Simulation summary

* Rh(acac)(cod) adsorbed on Rh(111) precovered with 5.7 CO per nm², 1.57 nm² cell, acac: acetylacetonate, cod: 1,5-cyclooctadiene: rev-vdW-DF2 longest Rh-C bond length within the adsorbate 2.17 Å